Calculated properties

| compound | case | functional | remark | In 3d5/2 binding energy (referenced to the vacuum level of the adsorbate-free surface, calibrated to one measured line) [eV] |
|---|---|---|---|---|
| bare a-InGaZnO4 surface | surface In atom (bonded to 5 O; 3.6 Å below the adsorbate-free surface's top heavy atom) beside reacted (3-dimethylaminopropyl)dimethylindium (split into C6H15InN (on O) and CH3 (on In)), coverage 0.86 per nm² | HSE06 ΔSCF on r²SCAN+rVV10 geometries | its lab check passed, but had no case like this; one small patch, and a learned potential made the glass; its calibration, in a metal, may not carry over; other products may be lower | 450.51 |